{"compound": "D03-ordered CoFe₃", "system": "Sᵢ", "method": "DFT-r2SCAN", "change in cell volume induced by one extra sulfur atom [Å3]": 20.4, "M_tot(host cell + one S atom) − M_tot(host cell) [Bohr magnetons]": 0.31}
{"compound": "As₃Pd₄Se₅", "space_group": "R3", "method": "DFT-r2SCAN", "formation energy from the elements [eV/atom]": -0.35}
{"compound": "Al₃Fe₄Si", "space_group": "P4/mmm", "system": "no spin", "method": "DFT-r2SCAN", "volume per atom [Å3/atom]": 11.1}
{"compound": "Hf₃N₄Ti", "space_group": "R3̄m", "method": "DFT-r2SCAN", "bulk modulus K [GPa]": 277}